DFT results

| Compound | Space group | Case | Method | Remark | Result |
|---|---|---|---|---|---|
| Li4OI2 | #139 | - | PBE+D3(BJ) | - | average volume per atom 17.2 A^3/atom |
| NaCl-type LiBr | - | (001) surface plane, film 16.2 angstroms in thickness | LDA | - | ionization potential 6.69 eV |
| SiO2 | C2 | neutral Si vacancy (site 1 of 2), 36-atom cell, O-rich | GGA-PBE | doubtful: it includes the strain energy of another functional's geometry | formation energy 5.04 eV |
| WMoSe4 | #59 | 2D sheet, 1-layer | HSEsol | - | electron affinity χ 3.60 eV |
| K2TaNbO6 | #225 | - | MS2 | doubtful: it includes the strain energy of another functional's geometry | E_form -2.63 eV atom⁻¹ |
| InAl2BSb4 | #160 | - | r²SCAN | - | electronic density of states near the Fermi level (within about 0.2 eV) 0.052 states/eV per atom |
| Zr5Al2C3 | #12 | V_Al^{0}, cell size N_atoms = 30 | GGA-PBEsol | - | electronic density of states near the Fermi level (within about 0.4 eV) 0.426 states/eV per atom |
| Hf2TaNbC4 | #12 | (010) surface plane, film 4.8 angstroms in thickness | AM05 | - | work function 3.54 eV |
| Ge3Si3N8 | #9 | Ga_Ge (site 2 of 3), 1 of 6 replaced | SevenNet-0 (machine-learned potential) | - | substitutional energy 0.67 eV |
| Si6CGe5 | #25 | B_Si (site 2 of 4), 1 of 12 replaced | HSEsol | doubtful: the step to a band edge, which was taken from another method's bands, may not hold here | calculated HOMO-LUMO gap 0.000 eV |
| La4Y2O9 | #2 | V_O^{0} (site 5 of 5), 30-atom cell, chemical potentials of the pure elements | GGA-PBEsol | - | formation energy 6.03 eV |
| CsRbCl2 | #123 | Se_Cl, 1 of 16 replaced | GGA-PBEsol | - | total magnetic moment per cell 0.998 μ_B |
| TaNbC2 | #187 | (11-20) surface plane, film 7.3 angstroms in thickness | LDA | - | electronic density of states near the Fermi level (within about 0.2 eV) 0.522 states/eV per atom |
| Ge5Si3 | P3m1 | - | GGA-PBE | - | E_form 0.03 eV atom⁻¹ |
| Al2NP | R-3m | - | PET-OMat-S (machine-learned potential) | - | polycrystalline shear modulus in the Voigt-Reuss-Hill approximation 53.73 GPa; Hill-averaged Young's modulus 143.7 GPa; C11 189.5 GPa; C12 116.5 GPa; C13 109.6 GPa; C33 291.2 GPa |
| NaCl-type SrTe | - | (110) surface plane, film 18.7 angstroms in thickness | r2SCAN+D4 | doubtful: it includes the strain energy of another functional's geometry | surface energy per unit area 0.72 J/m2 |
| hcp Zn | P63/mmc | (0001) surface, 20.9 Å film | revPBE | - | electronic density of states near the Fermi level (within about 0.2 eV) 0.190 states/eV per atom |
| Mn2CoAl | #216 | Al_Co^{0}, 32-atom cell, chemical potentials of the pure elements | GGA-PBE | doubtful: it includes the strain energy of another functional's geometry | formation energy 0.26 eV |
| ZrSnS4 | - | (110) surface slab, approx. thickness: 8 Å, orientation: {100} (parent cubic basis), substitution: Te for outermost S | GGA-PBE | - | electron affinity χ 5.27 eV |
| SbBr3 | #12 | 2D sheet, layer count 2 | vdW-DF | - | ionization potential 7.09 eV |
| In4TeSe2S | #160 | V_S^{0}, 32-atom cell, chemical potentials of the pure elements | MACE-MPA-0 (machine-learned potential) | doubtful: it includes the strain energy of another functional's geometry | formation energy 1.96 eV |
| YAl3O6 | R3 | Ge substituting for Al (site 1 of 3), 16.7% Ge | GGA-PBEsol | - | total magnetic moment per cell 0.905 μ_B; largest on-site spin moment 0.230 μ_B |
| NbW2MoS8 | #187 | Nb_i^{0}, 36-atom cell, chemical potentials of the pure elements | LDA | doubtful: it includes the strain energy of another functional's geometry | formation energy 1.11 eV |
| BaSn | #63 | (001) surface plane, film 14.2 angstroms in thickness | GGA-PBE | doubtful | electronic density of states near the Fermi level (within about 0.2 eV) 0.496 states/eV per atom |
| Heusler Ni2MnSn | - | - | LDA | - | electronic density of states near the Fermi level (within about 0.4 eV) 0.673 states/eV per atom; degree of spin polarisation around E_F -25.23 %; largest on-site spin moment 3.254 μ_B |
| HfNI | - | Se_I in a sheet, 1 of 8 replaced | GGA-PBE | doubtful | substitutional energy 0.80 eV |
| Sc2S2Se | #119 | - | r²SCAN | doubtful: the cell is unstable against strain in DFT | bulk elastic modulus 70 GPa |
| Pb2SeTe | #166 | (11-20) surface plane, film 8.9 angstroms in thickness | GGA-PBEsol | - | electron affinity χ 3.88 eV |
| Pb3HfZrTiO9 | #8 | - | GGA-PBE | - | E_form -2.46 eV atom⁻¹ |
| α-PtO2 | P-3m1 | sheet, 1 layer | LDA | - | cleaving energy 0.22 J/m2 |
| Fe2SeS | - | sheet | r²SCAN | - | calculated bandgap 0.00 eV |
| MgZnO2 | #123 | V_O^{0} (next to 2 Mg and 4 Zn), cell size N_atoms = 32 | r²SCAN | - | average displacement of first-nearest-neighbor atoms away from the defect site -0.065 Å; maximum host-atom displacement Δr_max 0.146 Å |